Calculated properties

compound, space group, case, functional, remark, result
YScIn2N4, P4/mmm, "+3.6% biaxial strain in the (001) plane, other dimensions held", DFT (PBEsol), -, E_strain 37.82 meV atom⁻¹; ⟨σ∥⟩ (tension positive) 11.95 GPa
Mg2IrCu3, R-3m, -, DFT-LDA, -, "near-Fermi-level density of states (DOS, window half-width ≈ 0.2 eV) 0.411 states/eV per atom"
La2O2Te, I4/mmm, -, r2SCAN meta-GGA, without LO-TO splitting, highest-frequency Γ mode without LO–TO splitting 416 cm-1
Nb2GaC MAX phase, P63/mmc, +1.5% biaxial strain in the (0001) plane, HISS, -, "near-Fermi-level density of states (DOS, window half-width ≈ 0.2 eV) 0.335 states/eV per atom; E_strain 5.501 meV atom⁻¹; ⟨σ∥⟩ (tension positive) 3.753 GPa"